| Crystal | Symmetry | Case | Theory | Remark | Result |
|---|---|---|---|---|---|
| HfSnO4 | Cmmm | - | r2SCAN meta-GGA | - | highest infrared-active longitudinal optical mode frequency 740 cm^-1 |
| CsSm2CuSe4 | Cmcm | - | r2SCAN meta-GGA | - | average electronic contribution to the dielectric constant 6.70; orientationally averaged static dielectric constant ε(0) 14.5; average polar optical phonon (POP) energy 23 meV; mean phonon frequency 15 meV |
| GeSbP | Pm | - | r2SCAN+rVV10 and r2SCAN | - | largest longitudinal component of the piezoelectric stress tensor in any direction 0.57 C m⁻²; highest longitudinal piezoelectric charge constant d 10.6 pC/N; largest shear piezoelectric strain coefficient 13.3 pC/N; absolute value of the hydrostatic piezoelectric modulus dh 8.9 pC/N; maximum g33 over all directions 50.6 mV m/N; max. coupling kt² 2.6 % |
| C2H3AgN4 | C2/c | holes | HSE06 + SOC | - | Seebeck coefficient S at T = 600 K and doping concentration 1e+18 cm⁻³ 765 μV/K; Seebeck coefficient S at T = 600 K and doping concentration 1e+19 cm⁻³ 567 μV/K; Seebeck coefficient S at T = 600 K and doping concentration 1e+20 cm⁻³ 368 μV/K; Seebeck coefficient S at T = 600 K and doping concentration 1e+21 cm⁻³ 166 μV/K |
| CdAl4Sb4S | R3m | - | r2SCAN and r2SCAN+rVV10 | - | highest infrared-active longitudinal optical mode frequency 456 cm^-1 |
| LaRhAs | I41md | - | r2SCAN meta-GGA | - | La-projected ⟨ωph⟩ 91 cm^-1; Rh-projected ⟨ωph⟩ 119 cm^-1; As-projected ⟨ωph⟩ 165 cm^-1 |
| In3O3N | R-3m | - | r2SCAN meta-GGA | without LO-TO splitting | maximum zone-center phonon frequency (no LO-TO splitting) 679 cm^-1 |
| HfTiO4 | P21212 | - | r2SCAN meta-GGA | - | rms vibrational amplitude of O in the a direction at 298 K 0.073 Å; u_rms(O) along b at 298 K 0.071 Å; u_rms of O along c at 298 K 0.073 Å |
| MgMn2O4 | Imma | at 600 K | r2SCAN+U | - | phonon thermal conductivity (κph) 8.1 W/(m K); lattice thermal conductivity without isotope scattering 8.2 W/(m K); lattice thermal conductivity at a grain size of 100 nm 6.0 W/(m K); thermal diffusivity α (lattice only) 2.3 mm²/s; CV/V 3.59 MJ/(m³ K); heat-capacity-weighted anharmonic phonon linewidth as a percentage of frequency 2.0 |
| Ga2AlVO6 | C2/c | at T = 600 K | r2SCAN+U | - | κ_lat (a axis) 8.7 W/(m K); b-axis lattice thermal conductivity 9.8 W/(m K); c-axis lattice thermal conductivity 12 W/(m K) |
| ordered ZnGe0.5Si0.5As2 | I-4 | - | r2SCAN + SOC | The undoped crystal's own electrons and holes change the coefficient by 10 μV/K or more up to 10¹⁸ per cm³ at 900 K, and the second set's often at heavier doping and lower temperature too. Those values hang on the gap, and on giving electrons and holes the same relaxation time. r2SCAN usually makes a gap too narrow. HSE06 gives these bands a gap of 1.34 eV | intrinsic carrier concentration ni at T = 600 K 2.8e+15 cm⁻³; intrinsic carrier concentration ni at T = 900 K 1.4e+17 cm⁻³ |
| rock salt germanium monotelluride | - | hole carriers | HSE06 + SOC | - | Seebeck coefficient S at T = 900 K and doping concentration 1e+18 cm⁻³ 101 μV/K; Seebeck coefficient S at T = 900 K and doping concentration 1e+19 cm⁻³ 224 μV/K; Seebeck coefficient S at T = 900 K and doping concentration 1e+20 cm⁻³ 256 μV/K; Seebeck coefficient S at T = 900 K and doping concentration 1e+21 cm⁻³ 115 μV/K |